We ran r²SCAN on tetragonal TaW2Mo5Ge4Si12 (P4/mmm) and found that its net moment is 0.00 μB/atom.
We ran PBEsol on eta-MgZn2 (P63/mmc) and found that its density is 5.41 g/cm³ and its states at Fermi level is 0.24 per eV per atom. In the lab, MgZn2 (η', distorted Ni2In (B8_2) type, P21/m) shows a density of 4.34 g/cm³ (density from lattice constants, precipitate in Al-Zn-Mg alloy, electron diffraction).
We ran r²SCAN on orthorhombic Al7TiTa16O48 (Fmm2) (remark: the magnetic order is undecided) and found that its largest atomic moment is 0.15 μB and its magnetisation is 0.01 T.
When InS (I4/mcm) is calculated with r²SCAN+rVV10, the net moment is 0.00 μB/atom.
When cubic LiCoC4O4 (P-43m) is calculated with r²SCAN+rVV10, the volume is 16.9 Å³/atom.
When tetragonal Ca7PbSe6S2 (P4/mmm) is calculated with r²SCAN+rVV10, the energy of formation is -2.14 eV/atom.
We ran r²SCAN+rVV10 on the (010) surface plane of monoclinic Rb5SnO3 (C2/m) and found that its work function is 2.04 eV.
When rhombohedral Sc3Hf2B4C2H2 (R-3m) is calculated with r²SCAN, the volume is 10.6 Å³/atom.
We ran r²SCAN on the (10-14) surface plane of rhombohedral Sc2ZrRe5 (R-3m) and found that its surface energy is 2.77 J/m2.
We ran r²SCAN on SrBiO3 (R-3) and found that its energy of formation is -1.97 eV/atom.
We ran HSE06 on orthorhombic Sr2Zn3O5 (Immm) and found that its calculated band gap is 2.01 eV.
When cubic La4AlTe3 (Pm-3m) is calculated with r²SCAN, the volume is 34.0 Å³/atom.